Calculated properties

Task: estimate the DFT-LDA result for Ba3Ti2O7 (Ruddlesden-Popper) ((001) film at +2% biaxial strain, space group Fmm2) (remark: not checked against measurements).
Answer: strain energy relative to the unstrained cell 78.0 meV per formula unit and average in-plane stress σ_avg (> 0 for tension) 3.5 GPa

Q: What does DFT (PBEsol) give for LaScO3 (perovskite) ((001) thin film at a biaxial misfit strain of 0%, Pnma symmetry) (remark: not checked against measurements)?
A: The strain energy relative to the unstrained cell is 0.2 meV per formula unit and the average in-plane stress σ_avg (> 0 for tension) is 0.1 GPa.

Q: What does r2SCAN+rVV10 give for a rutile cell of 16 TiO2 formula units with 2 Ti replaced with Al and 1 O atom removed (lowest-energy config. found, fully strained (101) epi film on RuO2, SG P1) (remark: not checked against measurements; the rutile cell can't hold a distortion that may lower it; for one orientation of the dopants)?
A: The strain energy relative to the unstrained cell is 8.8 meV per formula unit, the average in-plane stress σ_avg (> 0 for tension) is -3.4 GPa, the in-plane strain ε_∥ applied via the basal lattice parameter (> 0 for tension) is -2.24 % and the in-plane strain ε_c imposed through lattice constant c (tensile > 0) is 5.62 %.

Q: What does DFT-LDA give for rutile TiO2 with 2 Al for Ti and 1 O vacancy in 16 formula units (lowest arrangement found, (110) film clamped to the lattice of MoO2, space group P1) (remark: not checked against measurements; the rutile cell can't hold a distortion that may lower it; for one orientation of the dopants)?
A: The strain energy relative to the unstrained cell is 175.5 meV per formula unit, the average in-plane stress σ_avg (> 0 for tension) is -3.1 GPa, the in-plane strain ε_∥ applied via the basal lattice parameter (> 0 for tension) is 6.13 % and the in-plane strain ε_c imposed through lattice constant c (tensile > 0) is -5.30 %.

Task: estimate the r2SCAN+rVV10 result for SrSnO3 (perovskite) ((001) film, -3% epitaxial strain, I4/mcm structure) (remark: not checked against measurements).
Answer: strain energy relative to the unstrained cell 91.0 meV per formula unit and average in-plane stress σ_avg (> 0 for tension) -6.8 GPa

Q: What does DFT-LDA give for TiO2 in the rutile structure (biaxially strained (101) film, ε = +2%, space group P1) (remark: not checked against measurements; its symmetry isn't settled)?
A: The strain energy relative to the unstrained cell is 28.9 meV per formula unit and the average in-plane stress σ_avg (> 0 for tension) is 7.1 GPa.

Task: estimate the r2SCAN+rVV10 result for perovskite BaZrO3 ((001) film at -3% biaxial strain, space group I4/mcm) (remark: not checked against measurements).
Answer: strain energy relative to the unstrained cell 131.1 meV per formula unit and average in-plane stress σ_avg (> 0 for tension) -9.8 GPa

Q: What does DFT (PBEsol) give for the anatase polymorph of TiO2 (fully strained epitaxial (001) film on SrRuO3, P41212 phase) (remark: not checked against measurements)?
A: The strain energy relative to the unstrained cell is 68.8 meV per formula unit, the average in-plane stress σ_avg (> 0 for tension) is 8.2 GPa and the epitaxial strain (biaxial, positive if tensile) is 3.46 %.

Task: estimate the DFT (PBEsol) result for perovskite SrTiO3 with 1 Hf for Ti in 4 formula units ((111) film at +2% biaxial strain, space group P1) (remark: not checked against measurements; for one orientation of the dopants).
Answer: strain energy relative to the unstrained cell 43.5 meV per formula unit and average in-plane stress σ_avg (> 0 for tension) 5.6 GPa

Q: What does r2SCAN+rVV10 give for Hf-substituted rutile TiO2 (1 Hf_Ti per 8-f.u. cell) ((101) film coherently strained to RuO2, space group P-1) (remark: not checked against measurements; for one orientation of the dopants)?
A: The strain energy relative to the unstrained cell is 36.1 meV per formula unit, the average in-plane stress σ_avg (> 0 for tension) is -8.4 GPa, the in-plane strain ε_∥ applied via the basal lattice parameter (> 0 for tension) is -3.35 % and the in-plane strain ε_c imposed through lattice constant c (tensile > 0) is 4.00 %.

Q: What does DFT-LDA give for Sr5Ti4O13 (Ruddlesden-Popper) ((001) film at -2% biaxial strain, space group Ccce) (remark: not checked against measurements)?
A: The strain energy relative to the unstrained cell is 220.4 meV per formula unit and the average in-plane stress σ_avg (> 0 for tension) is -6.6 GPa.

Q: What does r2SCAN+rVV10 give for TiO2 in the rutile structure (epitaxial (111) film with 25% of the strain needed to match IrO2, C2/m symmetry) (remark: not checked against measurements; its symmetry isn't settled)?
A: The strain energy relative to the unstrained cell is 2.2 meV per formula unit, the average in-plane stress σ_avg (> 0 for tension) is -0.5 GPa, the in-plane strain ε_∥ applied via the basal lattice parameter (> 0 for tension) is -0.60 % and the in-plane strain ε_c imposed through lattice constant c (tensile > 0) is 1.78 %.

Task: estimate the DFT (PBEsol) result for perovskite CaZrO3 ((001) film at -2% biaxial strain, space group P21/m) (remark: not checked against measurements).
Answer: strain energy relative to the unstrained cell 50.5 meV per formula unit and average in-plane stress σ_avg (> 0 for tension) -6.5 GPa

Q: What does DFT (PBEsol) give for Zr-alloyed SrTiO3 perovskite with 1 Zr on the Ti sublattice per 4 formula units (fully strained epitaxial (001) film on LaNiO3, P4 phase) (remark: not checked against measurements; for one orientation of the dopants)?
A: The strain energy relative to the unstrained cell is 117.9 meV per formula unit, the average in-plane stress σ_avg (> 0 for tension) is -10.0 GPa and the epitaxial strain (biaxial, positive if tensile) is -3.84 %.

Task: estimate the r2SCAN+rVV10 result for rutile TiO2 with 1 Al for Ti and 1 interstitial H in 8 formula units (lowest arrangement found, (101) film clamped to the lattice of IrO2, space group P1) (remark: not checked against measurements; for one orientation of the dopants).
Answer: strain energy relative to the unstrained cell 7.8 meV per formula unit, average in-plane stress σ_avg (> 0 for tension) -2.3 GPa, in-plane strain ε_∥ applied via the basal lattice parameter (> 0 for tension) -2.29 % and in-plane strain ε_c imposed through lattice constant c (tensile > 0) 7.42 %

Task: estimate the r2SCAN+rVV10 result for a cell of 16 MgO formula units in the NaCl structure with 1 Be substituting for Mg (film orientation: (001), biaxial strain: -2%, space group: Cm, No. 8) (remark: not checked against measurements).
Answer: strain energy relative to the unstrained cell 15.9 meV per formula unit and average in-plane stress σ_avg (> 0 for tension) -7.3 GPa

Q: What does DFT-LDA give for SrTiO3 (perovskite) ((110) film, -0.5% epitaxial strain, C2/m structure) (remark: not checked against measurements)?
A: The strain energy relative to the unstrained cell is 2.5 meV per formula unit and the average in-plane stress σ_avg (> 0 for tension) is -1.5 GPa.

Q: What does DFT (PBEsol) give for perovskite SrTiO3 ((110) film clamped to the lattice of CaRuO3, space group Imm2) (remark: not checked against measurements)?
A: The strain energy relative to the unstrained cell is 53.2 meV per formula unit, the average in-plane stress σ_avg (> 0 for tension) is -7.4 GPa and the epitaxial strain (biaxial, positive if tensile) is -2.17 %.

Q: What does r2SCAN+rVV10 give for perovskite BaTiO3 ((111) film at -2% biaxial strain, space group R3m) (remark: not checked against measurements)?
A: The strain energy relative to the unstrained cell is 50.6 meV per formula unit and the average in-plane stress σ_avg (> 0 for tension) is -7.1 GPa.

Q: What does r2SCAN+rVV10 give for a rutile cell of 8 TiO2 formula units with 2 Ti replaced with Y and 1 O atom removed (lowest-energy config. found, fully strained (110) epi film on MoO2, SG P1) (remark: not checked against measurements; the rutile cell is partly reconstructed; functionals give different space groups; for one orientation of the dopants)?
A: The strain energy relative to the unstrained cell is 216.9 meV per formula unit, the average in-plane stress σ_avg (> 0 for tension) is -0.3 GPa, the in-plane strain ε_∥ applied via the basal lattice parameter (> 0 for tension) is 2.34 % and the in-plane strain ε_c imposed through lattice constant c (tensile > 0) is -11.35 %.

Task: estimate the r2SCAN+rVV10 result for TiO2 in the rutile structure (epitaxial (111) film with 50% of the strain needed to match WO2, C2/c symmetry) (remark: not checked against measurements).
Answer: strain energy relative to the unstrained cell 31.7 meV per formula unit, average in-plane stress σ_avg (> 0 for tension) 5.5 GPa, in-plane strain ε_∥ applied via the basal lattice parameter (> 0 for tension) 3.31 % and in-plane strain ε_c imposed through lattice constant c (tensile > 0) -3.03 %

Task: estimate the r2SCAN+rVV10 result for TiO2 (anatase, 8 f.u. cell, 1 Sn in place of Ti) ((101) film, 0% epitaxial strain, P-42m structure) (remark: not checked against measurements).
Answer: strain energy relative to the unstrained cell 0.0 meV per formula unit and average in-plane stress σ_avg (> 0 for tension) 0.0 GPa

Task: estimate the DFT (PBEsol) result for a rutile cell of 8 TiO2 formula units with 2 Ti replaced with Al and 1 O atom removed (lowest-energy configuration found, (101) film under -1% biaxial strain, space group P1) (remark: not checked against measurements).
Answer: strain energy relative to the unstrained cell 6.0 meV per formula unit and average in-plane stress σ_avg (> 0 for tension) -3.3 GPa

Q: What does DFT (PBEsol) give for Sr2TiO4 (Ruddlesden-Popper) ((001) film coherently strained to LaNiO3, space group I4/mmm) (remark: not checked against measurements)?
A: The strain energy relative to the unstrained cell is 67.9 meV per formula unit, the average in-plane stress σ_avg (> 0 for tension) is -6.1 GPa and the epitaxial strain (biaxial, positive if tensile) is -1.97 %.

Q: What does DFT (PBEsol) give for the 4-formula-unit SrTiO3 perovskite supercell with 1 La substituted for Sr and 1 Al for Ti (lowest-energy configuration found, (111) film under -2% biaxial strain, space group P1) (remark: not checked against measurements; for one orientation of the dopants)?
A: The strain energy relative to the unstrained cell is 56.5 meV per formula unit and the average in-plane stress σ_avg (> 0 for tension) is -8.1 GPa.

Q: What does DFT-LDA give for CaHfO3 (perovskite) ((001) film, +1% epitaxial strain, P21/m structure) (remark: not checked against measurements)?
A: The strain energy relative to the unstrained cell is 14.7 meV per formula unit and the average in-plane stress σ_avg (> 0 for tension) is 3.7 GPa.

Q: What does r2SCAN+rVV10 give for perovskite SrTiO3 with 4 Ba for Sr in 8 formula units (one quasi-random cell, (001) film at +1% biaxial strain, space group Ama2) (remark: not checked against measurements; for one orientation of the dopants)?
A: The strain energy relative to the unstrained cell is 6.4 meV per formula unit and the average in-plane stress σ_avg (> 0 for tension) is 1.7 GPa.

Q: What does r2SCAN+rVV10 give for LaAlO3 (perovskite) ((001) film, -3% epitaxial strain, I4/mcm structure) (remark: not checked against measurements)?
A: The strain energy relative to the unstrained cell is 116.7 meV per formula unit and the average in-plane stress σ_avg (> 0 for tension) is -12.7 GPa.

Q: What does DFT-LDA give for Hf-substituted rutile TiO2 (1 Hf_Ti per 8-f.u. cell) (film orientation: (110), biaxial strain: +2%, space group: Cm, No. 8) (remark: not checked against measurements; for one orientation of the dopants; its symmetry isn't settled)?
A: The strain energy relative to the unstrained cell is 33.1 meV per formula unit and the average in-plane stress σ_avg (> 0 for tension) is 7.8 GPa.

Q: What does DFT (PBEsol) give for LaLuO3 (perovskite) ((001) film, +1% epitaxial strain, P21/m structure) (remark: not checked against measurements)?
A: The strain energy relative to the unstrained cell is 10.8 meV per formula unit and the average in-plane stress σ_avg (> 0 for tension) is 2.5 GPa.

Task: estimate the DFT-LDA result for Ba-alloyed SrTiO3 perovskite with 1 Ba on the Sr sublattice per 4 formula units ((110) epilayer, in-plane strain ε_∥ = 0%, space group Pm) (remark: not checked against measurements; for one orientation of the dopants; its symmetry isn't settled).
Answer: strain energy relative to the unstrained cell 0.0 meV per formula unit and average in-plane stress σ_avg (> 0 for tension) 0.1 GPa

Task: estimate the DFT (PBEsol) result for Ge-substituted rutile TiO2 (1 Ge_Ti per 8-f.u. cell) (epitaxial (110) film fully strained on MoO2, monoclinic Cm phase) (remark: not checked against measurements; for one orientation of the dopants).
Answer: strain energy relative to the unstrained cell 149.8 meV per formula unit, average in-plane stress σ_avg (> 0 for tension) -8.0 GPa, in-plane strain ε_∥ applied via the basal lattice parameter (> 0 for tension) 5.89 % and in-plane strain ε_c imposed through lattice constant c (tensile > 0) -5.55 %